[PBE0-D3(BJ)] gaseous WO(NEtMe)4: dipole moment = 2.61 D, HOMO level = -5.91 eV, computed HOMO-LUMO separation = 4.53 eV, vibrational zero-point energy = 1172.0 kJ/mol, standard molar entropy at 298 K = 694 J/(mol K), strongest IR band position (harmonic) = 2975 cm-1
[PBE0-D3(BJ)//ωB97X-D3(BJ)] gas-phase dissociative ionization e⁻ + AlH2Ph → AlH2⁺ + Ph + 2 e⁻ (remark: not checked against measurements): thermodynamic threshold energy at 0 K = 11.01 eV
[RPBE ΔSCF on r2SCAN+rVV10 geometries] bare Ru(0001), C atom (bonded to H, 2 C and Mg; one of 2 alike) of intact adsorbed MgCp2, coverage 0.99 per nm² (remark: its lab check passed, but had no case like this; partly dissociated, with a bond stretched by over 18%): E_B(C 1s) (E_F = 0, calibrated to one experimental line) = 284.38 eV
[ωB97X-D3(BJ)] gaseous AlCl3(py)⁻, doublet, anion of: trichloro(pyridine)aluminium: Hirshfeld charge of the aluminum atom = 0.41 e, Hirshfeld atomic charge of each Cl = -0.30 e, Hirshfeld charge on the pyridine ligand = -0.47 e, net Hirshfeld spin population at the Al site = 0.03, Hirshfeld atomic spin population of each Cl = 0.00, Hirshfeld spin population on the pyridine ligand = 0.97